At the r²SCAN level, β-Rb$_{2}$C$_{2}$O$_{4}$ shows a bulk modulus divided by modulus of rigidity of 2.80, a longitudinal wave velocity of 3.77 km/s, a transverse sound velocity of 1.86 km/s, an average sound speed v$_{avg}$ of 2.08 km/s, a Debye characteristic temperature of 246 K and a minimum lattice thermal conductivity κ$_{min}$ of 0.65 W m-1 K-1.

At the r²SCAN level, Fe$_{2}$RhPt (Cmmm) (remark: metallic, and in good metals electrons carry most of the heat) shows a bulk modulus divided by modulus of rigidity of 2.25, a longitudinal wave velocity of 5.22 km/s, a transverse sound velocity of 2.76 km/s, an average sound speed v$_{avg}$ of 3.09 km/s, a Debye characteristic temperature of 386 K and a minimum lattice thermal conductivity κ$_{min}$ of 1.1 W m-1 K-1.

At the r²SCAN level, IrPdAs (P4/nmm) (remark: metallic, and in good metals electrons carry most of the heat) shows a bulk modulus divided by modulus of rigidity of 5.86, a longitudinal wave velocity of 4.10 km/s, a transverse sound velocity of 1.53 km/s, an average sound speed v$_{avg}$ of 1.73 km/s, a Debye characteristic temperature of 205 K and a minimum lattice thermal conductivity κ$_{min}$ of 0.63 W m-1 K-1.

According to r2SCAN+rVV10, Tl$_{2}$GeTe$_{5}$ (P4/mbm) has a bulk modulus divided by modulus of rigidity of 2.11, a longitudinal wave velocity of 2.45 km/s, a transverse sound velocity of 1.32 km/s, an average sound speed v$_{avg}$ of 1.47 km/s, a Debye characteristic temperature of 138 K and a minimum lattice thermal conductivity κ$_{min}$ of 0.28 W m-1 K-1.

At the r²SCAN level, Nb$_{4}$W$_{3}$Rh (Pmmm) (remark: metallic, and in good metals electrons carry most of the heat) shows a bulk modulus divided by modulus of rigidity of 2.69, a longitudinal wave velocity of 5.30 km/s, a transverse sound velocity of 2.64 km/s, an average sound speed v$_{avg}$ of 2.96 km/s, a Debye characteristic temperature of 346 K and a minimum lattice thermal conductivity κ$_{min}$ of 0.90 W m-1 K-1.

According to r²SCAN, FeNi$_{6}$Ge (P4/mmm) (remark: metallic, and in good metals electrons carry most of the heat) has a bulk modulus divided by modulus of rigidity of 2.12, a longitudinal wave velocity of 6.14 km/s, a transverse sound velocity of 3.31 km/s, an average sound speed v$_{avg}$ of 3.69 km/s, a Debye characteristic temperature of 494 K and a minimum lattice thermal conductivity κ$_{min}$ of 1.4 W m-1 K-1.

According to r²SCAN, Pd$_{2}$ZnIn (P4/mmm) (remark: metallic, and in good metals electrons carry most of the heat) has a bulk modulus divided by modulus of rigidity of 4.82, a longitudinal wave velocity of 4.22 km/s, a transverse sound velocity of 1.70 km/s, an average sound speed v$_{avg}$ of 1.93 km/s, a Debye characteristic temperature of 229 K and a minimum lattice thermal conductivity κ$_{min}$ of 0.68 W m-1 K-1.

According to r²SCAN, MgTi2O5 (Cmc21) has a bulk modulus divided by modulus of rigidity of 2.31, a longitudinal wave velocity of 8.71 km/s, a transverse sound velocity of 4.56 km/s, an average sound speed v$_{avg}$ of 5.10 km/s, a Debye characteristic temperature of 676 K and a minimum lattice thermal conductivity κ$_{min}$ of 2.0 W m-1 K-1.

At the r²SCAN level, SrCa$_{2}$O$_{3}$ (P-3m1) shows a bulk modulus divided by modulus of rigidity of 1.50, a longitudinal wave velocity of 7.12 km/s, a transverse sound velocity of 4.23 km/s, an average sound speed v$_{avg}$ of 4.68 km/s, a Debye characteristic temperature of 567 K and a minimum lattice thermal conductivity κ$_{min}$ of 1.4 W m-1 K-1.

At the r²SCAN level, LaB4 (P4/mbm) (remark: metallic, and in good metals electrons carry most of the heat) shows a bulk modulus divided by modulus of rigidity of 1.08, a longitudinal wave velocity of 8.48 km/s, a transverse sound velocity of 5.46 km/s, an average sound speed v$_{avg}$ of 6.00 km/s, a Debye characteristic temperature of 797 K and a minimum lattice thermal conductivity κ$_{min}$ of 2.2 W m-1 K-1.

According to r²SCAN, Pd$_{4}$CuSb (Cmmm) (remark: metallic, and in good metals electrons carry most of the heat) has a bulk modulus divided by modulus of rigidity of 5.35, a longitudinal wave velocity of 4.25 km/s, a transverse sound velocity of 1.64 km/s, an average sound speed v$_{avg}$ of 1.86 km/s, a Debye characteristic temperature of 223 K and a minimum lattice thermal conductivity κ$_{min}$ of 0.68 W m-1 K-1.

According to r²SCAN, Zr$_{2}$AlSn (P2$_{1}$/m) (remark: metallic, and in good metals electrons carry most of the heat) has a bulk modulus divided by modulus of rigidity of 1.98, a longitudinal wave velocity of 5.36 km/s, a transverse sound velocity of 2.94 km/s, an average sound speed v$_{avg}$ of 3.28 km/s, a Debye characteristic temperature of 352 K and a minimum lattice thermal conductivity κ$_{min}$ of 0.81 W m-1 K-1.

According to r2SCAN+rVV10, KSeCN (P2$_{1}$/c) has a bulk modulus divided by modulus of rigidity of 2.27, a longitudinal wave velocity of 2.91 km/s, a transverse sound velocity of 1.53 km/s, an average sound speed v$_{avg}$ of 1.72 km/s, a Debye characteristic temperature of 179 K and a minimum lattice thermal conductivity κ$_{min}$ of 0.41 W m-1 K-1.

According to r²SCAN, LaRhTeO$_{6}$ (P-31c) has a bulk modulus divided by modulus of rigidity of 2.77, a longitudinal wave velocity of 5.94 km/s, a transverse sound velocity of 2.93 km/s, an average sound speed v$_{avg}$ of 3.29 km/s, a Debye characteristic temperature of 409 K and a minimum lattice thermal conductivity κ$_{min}$ of 1.1 W m-1 K-1.

According to r²SCAN, KBiO$_{2}$ (C2/c) has a bulk modulus divided by modulus of rigidity of 1.69, a longitudinal wave velocity of 3.10 km/s, a transverse sound velocity of 1.79 km/s, an average sound speed v$_{avg}$ of 1.98 km/s, a Debye characteristic temperature of 221 K and a minimum lattice thermal conductivity κ$_{min}$ of 0.52 W m-1 K-1.

According to r²SCAN, MnFeZn$_{4}$ (P4/mmm) (remark: metallic, and in good metals electrons carry most of the heat) has a bulk modulus divided by modulus of rigidity of 2.55, a longitudinal wave velocity of 4.43 km/s, a transverse sound velocity of 2.25 km/s, an average sound speed v$_{avg}$ of 2.52 km/s, a Debye characteristic temperature of 315 K and a minimum lattice thermal conductivity κ$_{min}$ of 0.87 W m-1 K-1.